[HSE06] Mg3ZrTa2Zn3Sn3 (P-1): theoretical electronic band gap = 0.00 eV
[HSE06] Mg2YIn3 (Cmmm), (100) surface, 9.0 Å film: theoretical electronic band gap = 0.00 eV